Simulation summary

## AuPdZn₂ (P4/mmm)
DFT (r2SCAN) results
⟨V_Bader⟩(Pd): 17.0 Å^3
⟨V_Bader⟩(Au): 19.4 Å^3
⟨V_Bader⟩(Zn): 11.3 Å^3

## Ca3Mg2In3 (Immm)
DFT (r2SCAN) results
⟨V_Bader⟩(Ca): 16.0 Å^3
⟨V_Bader⟩(Mg): 11.4 Å^3
⟨V_Bader⟩(In): 46.8 Å^3

## Fe₃Nb (P6₃/mmc)
DFT (r2SCAN) results
⟨V_Bader⟩(Nb): 15.1 Å^3
⟨V_Bader⟩(Fe): 12.7 Å^3

## NiO₆PtSr₂ (P2₁/c)
r²SCAN+U results
⟨V_Bader⟩(Sr): 15.5 Å^3
⟨V_Bader⟩(Ni): 8.3 Å^3
⟨V_Bader⟩(Pt): 11.0 Å^3
⟨V_Bader⟩(O): 12.1 Å^3

## MnO₄Ti (I4̄m2)
r²SCAN+U results
⟨V_Bader⟩(Mn): 6.7 Å^3
⟨V_Bader⟩(Ti): 6.8 Å^3
⟨V_Bader⟩(O): 13.0 Å^3

## As₃Cd₄Cs (R3̄m)
r²SCAN+rVV10 results
⟨V_Bader⟩(Cs): 38.0 Å^3
⟨V_Bader⟩(Cd): 22.7 Å^3
⟨V_Bader⟩(As): 30.9 Å^3

## Ba₃Gd₂O₇ (I4/mmm)
DFT (r2SCAN) results
⟨V_Bader⟩(Ba): 25.3 Å^3
⟨V_Bader⟩(Gd): 13.1 Å^3
⟨V_Bader⟩(O): 15.9 Å^3

## RhSr₂ (Fm3̄m)
DFT (r2SCAN) results
⟨V_Bader⟩(Sr): 23.7 Å^3
⟨V_Bader⟩(Rh): 49.3 Å^3

## AgPdTe4 (P2/m)
r²SCAN+rVV10 results
⟨V_Bader⟩(Ag): 19.9 Å^3
⟨V_Bader⟩(Pd): 18.5 Å^3
⟨V_Bader⟩(Te): 28.7 Å^3

## As₂CrFe (Pnnm)
DFT (r2SCAN) results
⟨V_Bader⟩(Cr): 10.8 Å^3
⟨V_Bader⟩(Fe): 11.4 Å^3
⟨V_Bader⟩(As): 21.1 Å^3

## NbTe2 (P63/mmc)
r²SCAN+rVV10 results
⟨V_Bader⟩(Nb): 15.7 Å^3
⟨V_Bader⟩(Te): 33.0 Å^3

## O₆Tl₂UZr (Fm3̄m)
DFT (r2SCAN) results
⟨V_Bader⟩(Tl): 23.5 Å^3
⟨V_Bader⟩(U): 13.9 Å^3
⟨V_Bader⟩(Zr): 10.3 Å^3
⟨V_Bader⟩(O): 13.3 Å^3

## 4H-plumbous iodide
r²SCAN+rVV10 results
⟨V_Bader⟩(Pb): 26.8 Å^3
⟨V_Bader⟩(I): 49.7 Å^3

## Bi₅Y₃Zr (P6₃/mcm)
r²SCAN+rVV10 results
⟨V_Bader⟩(Y): 17.6 Å^3
⟨V_Bader⟩(Zr): 17.1 Å^3
⟨V_Bader⟩(Bi): 36.0 Å^3

## In₃Ir₂La₂ (C2/m)
DFT (r2SCAN) results
⟨V_Bader⟩(La): 22.5 Å^3
⟨V_Bader⟩(Ir): 26.3 Å^3
⟨V_Bader⟩(In): 22.2 Å^3

## IrPd₂Y₈ (C2/m)
DFT (r2SCAN) results
⟨V_Bader⟩(Y): 20.7 Å^3
⟨V_Bader⟩(Ir): 45.1 Å^3
⟨V_Bader⟩(Pd): 38.8 Å^3

## AgAu₃Sc₂ (P4mm)
DFT (r2SCAN) results
⟨V_Bader⟩(Sc): 10.5 Å^3
⟨V_Bader⟩(Ag): 20.0 Å^3
⟨V_Bader⟩(Au): 23.1 Å^3

## Ba₅P (C2/m)
DFT (r2SCAN) results
⟨V_Bader⟩(Ba): 55.2 Å^3
⟨V_Bader⟩(P): 42.0 Å^3

## GaRh₄Sc₅ (P4/mmm)
DFT (r2SCAN) results
⟨V_Bader⟩(Sc): 10.4 Å^3
⟨V_Bader⟩(Rh): 23.5 Å^3
⟨V_Bader⟩(Ga): 23.6 Å^3

## FeGeNi₂ (P2₁/m)
DFT (r2SCAN) results
⟨V_Bader⟩(Ni): 11.1 Å^3
⟨V_Bader⟩(Fe): 10.6 Å^3
⟨V_Bader⟩(Ge): 13.4 Å^3

## Au₂Ba₅In (I4/mcm)
DFT (r2SCAN) results
⟨V_Bader⟩(Ba): 35.4 Å^3
⟨V_Bader⟩(Au): 40.8 Å^3
⟨V_Bader⟩(In): 63.4 Å^3

## Sr2PrCu2GaO7 (Ima2)
r²SCAN+U results
⟨V_Bader⟩(Sr): 16.5 Å^3
⟨V_Bader⟩(Pr): 16.0 Å^3
⟨V_Bader⟩(Cu): 10.0 Å^3
⟨V_Bader⟩(Ga): 9.6 Å^3
⟨V_Bader⟩(O): 13.7 Å^3

## WHBr6 (P-1)
r²SCAN+U+rVV10 results
⟨V_Bader⟩(W): 13.3 Å^3
⟨V_Bader⟩(H): 3.5 Å^3
⟨V_Bader⟩(Br): 33.5 Å^3

## N₈Sc₃TiZr₃ (R3̄m)
DFT (r2SCAN) results
⟨V_Bader⟩(Sc): 8.9 Å^3
⟨V_Bader⟩(Zr): 10.8 Å^3
⟨V_Bader⟩(Ti): 7.3 Å^3
⟨V_Bader⟩(N): 14.3 Å^3